* hydrogenated amorphous silicon carbon nitride (SiCN:H) with 39 at.% H (model composition Si36N22C28H54), reaction Si-C + HF → Si-F + H-C of one molecule with one Si-C bond, scission of one typical 1.91 Å bond, first shell of attacked Si: 1 N + 3 C, of departing C: 4 Si, Si–C–Si angles involving this bond 99°, 102° and 108°: transition-state theory on r²SCAN+rVV10 (remark: not checked against measurements; the glass is a bond-switching model; no tunnelling or back reaction) log10 of the prefactor in s⁻¹ (including the zero-point term, 25 °C) 14.1, log10 of the rate constant in s⁻¹ (once the molecule is beside the bond, 400 °C) -2.0, log10 of the rate per bond in s⁻¹ (in equilibrium with the gas at 1 bar, 400 °C) -6.2, log10 of the prefactor in s⁻¹ (including the zero-point term, 400 °C) 13.2, log10 of the rate constant in s⁻¹ (once the molecule is beside the bond, 900 °C) 4.2, log10 of the rate per bond in s⁻¹ (in equilibrium with the gas at 1 bar, 900 °C) -1.0
* thermal atomic layer deposition of Mo3Si from Mo(PF3)6 followed by Si3H8 on the Si-terminated Mo3Si(110) surface, doses: 10 Pa for 2 s then 100 Pa for 10 s, with 5 s purges: a mean-field microkinetic model on rev-vdW-DF2 (worse than guessing on published processes) (remark: this model missed its lab check; no growth of Mo3Si; that may be false, as this functional puts deposition too far uphill) net Mo growth per cycle (100 °C) 0.00 atoms/nm², net Si growth per cycle (100 °C) 0.00 atoms/nm², net Mo growth per cycle (200 °C) 0.00 atoms/nm², net Si growth per cycle (200 °C) 0.00 atoms/nm², net Mo growth per cycle (300 °C) 0.00 atoms/nm², net Si growth per cycle (300 °C) 0.00 atoms/nm²